HSE06 gives the (110) surface of Mg3Sc4Ru (P4/mmm) (9.1 Å film) a work function Φ of 3.46 eV.

r2SCAN predicts that a (001) film of Nb2Co7 (about 12 Å thick, with Ni for the outermost Co) (remark: doubtful) has a work function Φ of 4.77 eV.